DFT results

According to r2SCAN+D3(BJ)-ATM, GeO₈SiSr₄ (F222) (remark: doubtful) has a direction-averaged hole mass m_h (harmonic mean) of 2.299 m₀.
At the DFT-PBEsol level, TiCoPtGa (I-4m2) shows a formation enthalpy of -0.70 eV per atom.
At the MACE-MPA-0 (machine-learned potential) level, NiRuY₂Zn (Imm2) ((001) plane strained biaxially by +2%) shows a V/N of 20.0 Å3/atom.
At the DFT-PBEsol level, KAuCl2 (P63/mmc) shows a static dielectric constant κ of 3.8.